Simulation summary

[LAK ΔSCF on r2SCAN geometries] amorphous In-Ga-Zn-O (In:Ga:Zn = 2:2:1), O atom (of a hydroxyl; neighbours Zn at 2.00 Å (which has 4 O), In at 2.18 Å (6 O); H at 0.976 Å; 0.98 Å from the defect) at interstitial H (charge +1; as a hydroxyl; nearest metals Zn at 2.4 Å, Zn at 2.4 Å, In at 2.7 Å, In at 3.4 Å and Ga at 3.5 Å) (remark: a learned potential made the glass; without the cell's charged background, about 0.2 eV higher per unit of positive charge): core-level O 1s binding-energy shift (relative to its element's mean in the defect-free film) = 1.36 eV